## elementary step CCHCHCHCHC* + * → CCHCHCHCC* + H* on Ir(111)
rev-vdW-DF2 results
remark: this method missed its lab check
activation energy from the adsorbed reactant: 1.58 eV

## the reaction Mo((CH3)3CNH)((CH3)3CN)(NH3)* → Mo((CH3)3CN)2(NH3)* + H* on Mo/N-terminated β-Mo2N(001)
rev-vdW-DF2 results
remark: this method missed its lab check; the program warned about an electronic state; the barrier may be too low, as DFT didn't follow the whole path
activation energy from the adsorbed reactant: 0.97 eV

## splitting of Al(CH3)2ClI* into Al(CH3)ClI* and CH3* on the Al3Ti(110) surface with aluminum as the outermost layer
r2SCAN+rVV10//rev-vdW-DF2 results
remark: the same calculation in rev-vdW-DF2 missed its lab check; further bonds break past the saddle
activation energy from the adsorbed reactant: 1.15 eV

## the reaction AlCl2F* → AlCl2* + F* on Al-terminated Al3Ta(110)
r2SCAN+rVV10//rev-vdW-DF2 results
remark: the same calculation in rev-vdW-DF2 missed its lab check; the top lies below the separated reactants or products
activation energy from the adsorbed reactant: 0.79 eV
ETS − E(gas-phase reactant): -1.80 eV

## RuO(acac)(ads) → RuO(ads) + acac(ads) on Ru(0001), acac: acetylacetonate
r2SCAN+rVV10//rev-vdW-DF2 results
remark: the same calculation in rev-vdW-DF2 missed its lab check; close to its periodic image, so may depend on the cell's size; the barrier may be too low, as DFT didn't follow the whole path
activation energy from the adsorbed reactant: 0.71 eV

## cleavage of nitrogen from surface-bound CH2N, with CH2 and N both staying adsorbed, on CoSi2(111) terminated by silicon
r2SCAN+rVV10//rev-vdW-DF2 results
remark: the same calculation in rev-vdW-DF2 missed its lab check
activation energy from the adsorbed reactant: 1.93 eV

## Al–acac cleavage in Al(CH3CH(CH2)CH3)2(acac)* yielding Al(CH3CH(CH2)CH3)2* + acac* on the Al/Co-terminated CoAl(110) slab, acac: acetylacetonate
RPBE//rev-vdW-DF2 results
remark: the program warned about an electronic state; DFT didn't follow the whole path; the reactant is unbound in this method, so this means little
activation energy from the adsorbed reactant: 1.07 eV

## elementary step ZnCl2* + * → ZnCl* + Cl* on Rh(111)
optB88-vdW//rev-vdW-DF2 results
remark: the same calculation in rev-vdW-DF2 missed its lab check
activation energy from the adsorbed reactant: 0.14 eV
ETS − E(gas-phase reactant): -1.76 eV